Simulation summary

[GGA-PBEsol] In_4 adsorbed on the (2×1) O/Mo(110) surface with 0.50 ML O in triply coordinated sites, lowest-lying isomer found, unreacted with the support (remark: the same calculation in r2SCAN+rVV10 missed its lab check): average adatom–adatom binding energy per atom of the cluster, isolated-adatom reference (positive = attractive) = 0.06 eV, dissociation energy for loss of one atom as an isolated adatom = -0.09 eV, average binding energy per atom of the supported cluster, free-atom reference (positive = bound) = 2.78 eV, fragmentation energy, N → 2 + 2 atoms, both fragments adsorbed = -0.12 eV
[GGA-PBEsol] Rh_4 supported on adsorbate-free hexagonal-phase La2O3(0001), lowest-lying isomer found, unreacted with the support (remark: the same calculation in r2SCAN+rVV10 missed its lab check): average adatom–adatom binding energy per atom of the cluster, isolated-adatom reference (positive = attractive) = 1.25 eV, dissociation energy for loss of one atom as an isolated adatom = 2.45 eV, energy per atom above the bulk-metal reference = 2.32 eV, average binding energy per atom of the supported cluster, free-atom reference (positive = bound) = 4.35 eV, fragmentation energy, N → 2 + 2 atoms, both fragments adsorbed = 3.07 eV